First-principles data

a-InGaZnO4 at a low density of 4.75 g/cm³, O atom (bonded to 1 In, 1 Ga and 1 Zn; to 1 In, 2 Ga and 1 Zn without the defect; 2.42 Å from the defect) at an O vacancy (charge +2; the missing O was bonded to 2 In and 1 Zn; nearest metals Zn at 2.4 Å, Zn at 2.8 Å, In at 2.9 Å, Ga at 3.9 Å and Zn at 4.0 Å) by LAK on r2SCAN geometries (remark: such values missed their lab check; a learned potential made the glass; includes a lasting rearrangement of the glass; the sign means little, as η is near 1) -> C_Q (e²qQ/h) of ¹⁷O 5.08 MHz
Sr1 Zn5 [P6/mmm], relaxed using the r2SCAN functional by PBEsol + Boltzmann transport with a constant mean free path (remark: not checked against measurements) -> transverse orbital magnetoresistance ratio averaged over three axes for field times mean free path of 100 T nm 2.8 %, transverse orbital magnetoresistance ratio averaged over three axes for field times mean free path of 1000 T nm 61 %, relative resistivity change from orbital motion in a longitudinal magnetic field, averaged over three axes at Bℓ = 100 T nm 1.1 %, relative resistivity change from orbital motion in a longitudinal magnetic field, averaged over three axes at Bℓ = 1000 T nm 18 %
gas-phase formation of Al(NH2NH)(CH3)2 and HCl from Al(CH3)2Cl and N2H4 by protonolysis by collision-limit rate theory on PBE0-D3(BJ)//ωB97X-D3(BJ) (remark: the same calculation in ωB97M-V missed its lab check on rates; no saddle was found, and the real rate may be far lower; the pair may be trapped as a complex; a second search found a slower path, over a saddle) -> upper-bound log₁₀[k_∞(100 °C)/(cm³ molec⁻¹ s⁻¹)] -21.1, upper-bound log₁₀[k_∞(200 °C)/(cm³ molec⁻¹ s⁻¹)] -18.8, upper-bound log₁₀[k_∞(300 °C)/(cm³ molec⁻¹ s⁻¹)] -17.2, upper-bound log₁₀[k_∞(400 °C)/(cm³ molec⁻¹ s⁻¹)] -16.1
bare RuAl(110), C atom (bonded to 3 H and C; one of 2 alike) of intact adsorbed acetone, coverage 1.00 per nm² by r2SCAN on r2SCAN+rVV10 geometries -> Bader charge on C in the ground state 0.00 e, q_Bader(C) with the core hole (hole charge included) -1.09 e, extra electrons in the adsorbate's Bader volumes with the core hole relative to the ground state (overestimate of charge transfer) 0.52
Al-rich planar antiphase boundary with habit plane (1 1 1) and shift vector 1/2[1 -1 1] in ScAl with the CsCl structure by LAK + Landauer transport (remark: the same calculation in r2SCAN missed its lab check on pure metals' clean boundaries) -> Sharvin-corrected specific resistance 5.08 fΩ m², 1 − T̄ (T̄ = mean electron transmission probability) 65.4 %, Landauer conductance per unit cross-sectional area 0.1287 ×10¹⁵ S/m²
step AlCl(ad) + H(ad) → HCl(ad) + Al(ad) on the Ni (111) facet by rev-vdW-DF2 (remark: this method puts whole depositions too far uphill) -> reaction energy for separately adsorbed reactants and products 2.23 eV
NiAl(110) (CsCl structure type) covered by a thin melt-quenched TaN overlayer, overlayer of 43 atoms/nm², configurational average (n = 2), 93 Å² surface supercell by LAK + Boltzmann transport (remark: the same calculation in r2SCAN missed its lab check on pure metals; a learned potential made the layer) -> 1 − p, with p the Fuchs specularity parameter (0 for specular reflection) 1.014, direction-averaged (ρ − ρ_bulk)·d per surface of a thick film 14.11 μΩ cm nm, surface-scattering contribution to the resistivity–thickness product per surface, thick-film limit, current along [001] 9.53 μΩ cm nm, surface-scattering contribution to the resistivity–thickness product per surface, thick-film limit, current along [1-10] 18.72 μΩ cm nm
Ru1 Si1 Zr1 [P-62m], relaxed using the r2SCAN functional by r2SCAN+SOC -> v_F (Fermi-surface average) 5.08 ×10⁵ m/s
gas-phase formation of SiHCl2N(CH3)2 and H2 from SiH2Cl2 and HN(CH3)2 by protonolysis by ωB97X-D3(BJ) -> interatomic distance R(Si-N) of the newly created bond in the first product 1.69 angstrom, BO_Mayer(Si–N) of the new bond in product 1 1.24, Hirshfeld charge q(Si) in the first product 0.37 e, r(H-H) for the newly formed bond in product 2 0.76 angstrom, Mayer bond order between the two newly bonded H atoms of the second product 1.00
OH-terminated amorphous HfO2 (6.7 OH nm⁻²), reaction O-H* + HfI4 → O-HfI3* + HI at a full inhibitor layer of ethanol (bound by EtOH + OH* → C2H5O* + H2O; 5.9 per nm²), less one molecule per cell,, slab cell with a surface area of 1.19 nm² by optB88-vdW//r2SCAN+rVV10 (remark: not checked against measurements; one patch of a glass that a learned potential made) -> ΔE_rxn (separated reactants → separated products) 0.50 eV
aqueous conversion of [Zr(C2H5NO2)(OH)2(H2O)4]²⁺ (dodecahedral, singlet, ligand bound by 2 carboxyl O, protonated at amine N) to [Zr(C2H5NO2)(OH)2(H2O)5]²⁺ (dodecahedral, singlet, ligand bound by 1 carboxyl O, protonated at amine N), balanced by liquid water; ligand, in any protonation state: glycinate by ωB97M-V/SMD//B3LYP-D4 with 12 explicit outer waters and a learned potential's vibrations (remark: not checked against measurements; unsure by about 10 kJ/mol) -> standard Gibbs free energy change at 25 °C 4.0 kJ/mol
gaseous TiCl(OMe)3⁺, doublet, cation of: chlorotrimethoxotitanium by ωB97X-D3(BJ) -> titanium–chlorine distance 2.178 angstrom, shortest Ti–O bond length (central atom to ligand) 1.715 angstrom, longest Ti–O distance from the central atom to a ligand 2.050 angstrom, minimum bond angle θ(Cl–Ti–O) 104 deg, maximum bond angle θ(Cl-Ti-O) 113 deg, θ_min(O–Ti–O) 105 deg